Computed values

| Formula | Space group | System | experiment | Theory | Remark | Result |
|---|---|---|---|---|---|---|
| LiFeTi2O6 | R3 | neutral O monovacancy (VO) (site 2 of 2), pure-element reservoirs, 40-atom supercell | - | r²SCAN+rVV10 | not the ground state; doubtful: it includes the strain energy of another functional's geometry | formation energy E_f 4.4 eV |
| HfTe4 | P4/mcc | - | - | r2SCAN | - | cell volume per atom 32 Å³/atom |
| Zr3NbC2N2 (11-20) | R-3m | d_slab = 6.4 Å | - | HSE06 | doubtful: it includes the strain energy of another functional's geometry | surface energy per unit area 3.2 J/m2 |
| TiV2 | Fd-3m | neutral V vacancy, 24-atom cell, Ti-rich | - | optB88-vdW | doubtful: it includes the strain energy of another functional's geometry | formation energy E_f 0.8 eV |
| Rb4KI5 | Immm | neutral I vacancy (site 3 of 3), 30-atom cell, from the pure elements | - | PET-OMat-S (machine-learned potential) | - | formation energy E_f 3.3 eV |
| NbCo2Ni | R-3m | (0001) surface, 18.5 Å film | - | PBEsol | - | nearest-neighbor distance averaged over all atoms 2.474 Å; slab thickness between the outermost nuclei 16.50 Å; smallest interatomic separation 2.419 Å |
| TaRu3 | Pm-3m | - | - | r2SCAN | - | cell length a 3.871 Å; ρ_calc 13.86 g cm⁻³; nearest-neighbor distance averaged over all atoms 2.738 Å; mean nearest-neighbour (NN) distance of tantalum for a coordination number of 12 2.738 Å |
| SrAg2S2 | P-3m1 | - | - | PET-MAD-S 1.6 (machine-learned potential) | - | cell volume per atom 22 Å³/atom |
| BaAu2Sn | R-3m | substitutional Cu on the Au site (CuAu), site fraction 1/16 | - | PET-OMAD-S (machine-learned potential) | - | substitutional energy 0.6 eV |
| AgCd2AlS4 | I-42m | - | - | PET-MAD-S 1.6 (machine-learned potential) | - | cell volume per atom 23 Å³/atom |
| HfSi2 | - | slab cut parallel to the (0001) plane, around 11 angstroms thick, outermost hafnium swapped out for niobium | - | r2SCAN | - | DOS within ~0.2 eV of EF 0.569 states/eV per atom |
| Ca2ScPd3 | - | slab cut parallel to the (101) plane, approximately 10 Å thick, indexed in the ordered unit cell, with Li on the outermost Ca sites | - | PBEsol | - | DOS within ~0.2 eV of EF 0.510 states/eV per atom |
| rock-salt CrN | Fm-3m | substitutional Si on the Cr site (SiCr), site fraction 1/16 | - | HSE06 | not the ground state | DOS within ~0.4 eV of EF 0.070 states/eV per atom; spin polarisation near the Fermi level -23.87 %; largest atomic spin magnetic moment 2.664 Bohr magnetons |
| MoVSn2S8 | P3m1 | Br substituting for S (site 2 of 8), 1 in 32 | - | LDA | doubtful: it includes the strain energy of another functional's geometry | substitutional energy -0.8 eV |
| Mn2RuSn (110) | F-43m | d_slab = 6.4 Å | - | LDA | - | theoretical E_gap 0.0 eV |
| W3Mo | P4/mmm | neutral H interstitial (H_i), pure-element reservoirs, 32-atom supercell | - | PBEsol | - | formation energy E_f 0.7 eV |
| LaIr2Al2 | - | slab cut parallel to the (100) plane, approximately 8 Å thick, indexed in the ordered unit cell, with Cd on the outermost Al sites | - | r2SCAN | - | work function 4.0 eV |
| Mn4AuSiC2 | P-6m2 | neutral Si antisite on the Au site (SiAu), supercell of 32 atoms | - | HSE06 | - | DOS within ~0.4 eV of EF 0.282 states/eV per atom; spin polarisation near the Fermi level 5.89 %; net spin magnetisation per cell 45.52 Bohr magnetons; largest atomic spin magnetic moment 3.089 Bohr magnetons |
| Ni2Si (10-10) | P-62m | d_slab = 11.1 Å | Ni2Si (Pnma): work function = 4.79 eV (polycrystal) | PBEsol | - | work function 5.1 eV |
| trirutile-type NiTa2O6 (100) | - | d_slab = 4.7 Å | - | PBEsol | - | IP 6.6 eV |
| HfZrS4 | C2/c | neutral Zr monovacancy (VZr), pure-element reservoirs, 36-atom supercell | - | optPBE-vdW | doubtful: it includes the strain energy of another functional's geometry | formation energy E_f 8.2 eV |
| TiSi2-type RuAl2 | - | substitutional Pb on the Al site (PbAl), site fraction 1/32 | - | r2SCAN | - | substitutional energy 3.6 eV |
| ScTiP | P4/nmm | - | - | PBEsol | - | DOS within ~0.4 eV of EF 0.805 states/eV per atom |
| DyOCl | P4/nmm | - | - | r²SCAN+SOC | doubtful: the run may have ended in a false, metastable or unconverged electronic or spin state | maximum absolute site-resolved orbital moment m_orb 0.802 Bohr magnetons |